HSE06 hybrid DFT predicts that tetragonal SrPdSn3 intermetallic (space group I4mm, No. 107) has an elastic constant C33 of 86.83 GPa, an elastic constant C44 of 24.69 GPa, a Poisson's ratio (Hill average) of 0.338, a longitudinal speed of sound in a polycrystal of 3.669 km/s, a transverse speed of sound in a polycrystal of 1.817 km/s and an elastic Debye temperature of 204.3 K.